Computed values

With DFT (PBE), we obtain for a sheet of TaMoSe4 (-3% uniaxial strain in its plane, at right angles to a shortest lattice vector) an in-plane strain perpendicular to the loading direction of 0.798 %.